Calculated properties

## K₂ThSnSeS₃ in Pm, no. 6
DFT-PBEsol results
lowest q = 0 optical phonon frequency ν_opt (minus sign if imaginary): 39.67 cm⁻¹
direction-averaged optical dielectric constant: 6.236
n_avg (long-wavelength limit, mean over directions): 2.497

## Zn3PdAg in C2/c
PET-OMat-S (machine-learned potential) results
lowest q = 0 optical phonon frequency ν_opt (minus sign if imaginary): 26.71 cm⁻¹